Calculated properties

Within r2SCAN on HSE06 geometries, the V_O–C_O pair in beta-gallium sesquioxide (charge +1, spin 1/2, on the O site with 3 Ga at a mean 1.91 Å and the O site with 4 Ga at a mean 2.01 Å, about Cs symmetry, nucleus: Ga with 4 O at 1.84 to 1.88 Å, 3.17 Å from the atom with the most spin) (remark: this charge is never the stable one; the isotropic part lacks core polarization; in a test radical the isotropic part was over 25% off the all-electron value) is found to have an A_iso(⁶⁹Ga) of -11.4 MHz and a dipolar hyperfine coupling T(⁶⁹Ga) (A∥ = A_iso + 2T) of 0.36 MHz.
Fe on Ga's site in wurtzite GaN (space group P63mc) (charge 0, spin 5/2, about C3v symmetry, nucleus: Ga with 4 N at 1.95 to 1.96 Å, 5.19 Å from the atom with the most spin) was studied in r2SCAN on HSE06 geometries (remark: the isotropic part lacks core polarization; in a test radical the isotropic part was over 25% off the all-electron value), where its A_iso(⁶⁹Ga) equals -0.82 MHz and its dipolar hyperfine coupling T(⁶⁹Ga) (A∥ = A_iso + 2T) equals 0.13 MHz.
Within DD-PBE0 on HSE06 geometries, Li_Zn in monoclinic indium gallium zinc oxide (space group No. 10) (Ga and Zn ordered in rows, charge 0, spin 1/2, about C1 symmetry, nucleus: Ga with 4 O at 1.84 to 1.87 Å, 2.66 Å from the atom with the most spin) (remark: the isotropic part lacks core polarization) is found to have an A_iso(⁶⁹Ga) of -31.9 MHz and a dipolar hyperfine coupling T(⁶⁹Ga) (A∥ = A_iso + 2T) of -0.33 MHz.